DFT results

Within PET-OMat-S (machine-learned potential), a neutral Li self-interstitial in Li4Sr3Si2N6 (space group C2/m) (45-atom host supercell, chemical potentials taken from the elemental phases) is found to have a formation energy of 0.75 eV.

Substitutional Li on the Mg site (site 3 of 3) in Mg5Y3 (space group Cmmm) (1/20 substitution) was studied in HSE06, where its electronic density of states near the Fermi level (within about 0.4 eV) equals 0.659 states/eV per atom.

the (11-20) MgMoN2 surface (space group P63/mmc) (thickness t = 4.3 Å) was studied in HSE06 (remark: doubtful: it includes the strain energy of another functional's geometry), where its surface energy equals 3.19 J m⁻².

Within HSE06, Cs2SnBr4I2 (space group I4/mmm) is found to have an a-axis lattice constant of 8.173 angstrom, a c lattice constant of 11.23 angstrom, a crystal density of 4.241 g/cm³, a mean nearest-neighbor separation of 2.991 angstrom and a closest atom–atom distance of 2.634 angstrom.